Computed values

formula & space group & case & theory & result \\
\hline
Zn₂Sb₂S₅ & P2 & - & r2SCAN+rVV10 & cell volume per atom 24.9 Å3/atom \\
FeRhGa₂ & I4/mmm & - & r2SCAN meta-GGA & ΔE_f -0.35 eV/atom \\
InGeO & P2₁/m & - & r2SCAN meta-GGA & cell volume per atom 20.0 Å3/atom \\
BiAsS₃ & P2₁ & - & r2SCAN+rVV10 & calculated band-gap energy 1.67 eV \\
CaNiIn₂O₅ & Pbam & - & r2SCAN+U & calculated smallest valence-to-conduction band separation at the same k-point 2.03 eV \\
TiAsO3 & P-1 & - & r2SCAN+U+rVV10 & ΔE_f -2.25 eV/atom \\
CuCoSe₂ & Cm & - & r2SCAN meta-GGA & ΔE_f -0.24 eV/atom \\
WBe2C2 & P63/mmc & - & r2SCAN meta-GGA & G 271 GPa; tensile modulus 620 GPa \\
V₃Mn₄Ga & Im3̄m & (100)-oriented surface & r2SCAN meta-GGA & surface formation energy 1.99 J/m² \\
Na₃Os₅Pb₂ & P3m1 & - & r2SCAN meta-GGA & cell volume per atom 21.7 Å3/atom \\
Mo₄Si & P4̄m2 & - & r2SCAN meta-GGA & ΔE_f -0.23 eV/atom \\
Au4ZrO4 & Immm & - & r2SCAN meta-GGA & magnetic moment 0.00 μB/atom \\
HfNbCu₂ & C2 & - & r2SCAN meta-GGA & ΔE_f -0.08 eV/atom \\
La₂FeTiSiN₃ & P2₁/m & - & r2SCAN meta-GGA & G 64 GPa; tensile modulus 161 GPa \\
Mn₃NbO₆ & C2/c & - & r2SCAN meta-GGA & magnetic moment 0.00 μB/atom \\
Ra₄AcThMo₂O₁₂ & P2/m & - & HSE06 hybrid DFT & magnetic moment 0.00 μB/atom \\
Bi₂UO₆ & P3̄m1 & - & r2SCANh & magnetic moment 0.00 μB/atom \\
RhHfO₂(BO₃) & P4̄2₁m & - & r2SCAN meta-GGA & ΔE_f -2.36 eV/atom \\
PbSnSe₂ & R3̄m & - & r2SCAN+rVV10 & ΔE_f -0.55 eV/atom \\
FeIn₂AlO₆ & P6̄m2 & (213̄0)-oriented surface & r2SCAN+U & surface formation energy 1.39 J/m² \\
Si₃PF & Cmc2₁ & - & HSE06 hybrid DFT & calculated band-gap energy 1.58 eV \\
TaO₂ & P2₁/c & - & r2SCAN+rVV10 & ΔE_f -2.90 eV/atom \\
LaPt₂PO & Cmcm & no spin & r2SCAN+rVV10 & ΔE_f -1.82 eV/atom \\
LaCoB4 & Pbam & (211) surface & r2SCAN meta-GGA & work function φ 3.10 eV \\